| Formula | Symmetry | Theory | Result |
|---|---|---|---|
| ZnIn2Ga2As4Te | P1 | r2SCAN+rVV10 | G 33 GPa; Young's modulus 84 GPa |
| Dy6CdTiO12 | Cm | DFT-r2SCAN | compression modulus 129 GPa |